Computed values

compound & space group & theory & remark & enthalpy of formation [eV per atom] \\
\hline
Sn3Ge2S2Se8 & Cm & LDA & doubtful: it includes the strain energy of another functional's geometry & -0.25 \\
F$_2$O$_6$P$_2$Ti & P$\bar{3}$, trigonal & r²SCAN & doubtful: it includes the strain energy of another functional's geometry & -2.80 \\
Sr3PbO5 & P-43m & r²SCAN & - & -2.27 \\
Mg$_4$ScZn$_5$ & P4/mmm, tetragonal & MS-PBEl & doubtful: it includes the strain energy of another functional's geometry & -0.16 \\